DFT results

Within r2SCAN meta-GGA, a (112̄6)-oriented surface of rhombohedral Hf-Ta-W compound Hf₂TaW₃ in R3̄m is found to have a surface formation energy of 3.15 J m-2.
Within r2SCAN meta-GGA, a (101̄)-oriented surface of monoclinic Hf-Zr-Ni compound Hf₂ZrNi₂ in C2/m (NM calculation) is found to have a surface formation energy of 1.92 J m-2.
Within r2SCAN meta-GGA, the (12-2) surface of Li5Au6Al in P2/m is found to have a surface formation energy of 0.81 J m-2.
Within r²SCAN+rVV10, the (001) surface of Os2AsP3 in Pm is found to have a surface formation energy of 2.04 J m-2.
Within r²SCAN+rVV10, a (110)-oriented surface of tetragonal Cu₂GaAlTe₄ (copper gallium aluminum telluride) in I4̄ is found to have a surface formation energy of 0.51 J m-2.
The (001) surface of ZrAl2Si in Pmma was studied in r2SCAN meta-GGA, where its surface formation energy equals 1.08 J m-2.
A (010)-oriented surface of orthorhombic LiMg₄RhF₁₂ (lithium magnesium rhodium fluoride) in Cmm2 was studied in r2SCAN meta-GGA, where its surface formation energy equals 0.80 J m-2.
The (11-20) surface of Mg5Te4Se in R3m was studied in r²SCAN+rVV10, where its surface formation energy equals 0.61 J m-2.
Within r2SCAN meta-GGA, the (110) surface of CuAlSn2As4 in I-42m is found to have a surface formation energy of 0.80 J m-2.
A (101)-oriented surface of triclinic La₁₆TbIr₁₅O₄₈ (lanthanum terbium iridium oxide) in P1 was studied in r2SCAN meta-GGA, where its surface formation energy equals 1.32 J m-2.
Within r2SCAN meta-GGA, the (10-14) surface of Cd3(CO3)2 in R-3c (remark: perhaps lowered by a distortion) is found to have a surface formation energy of 0.21 J m-2.
Within r2SCAN meta-GGA, a (211)-oriented surface of tetragonal Mg₂₇Cd₈SiTe₃₆ in P4̄m2 (remark: may be polar) is found to have a surface formation energy of 0.55 J m-2.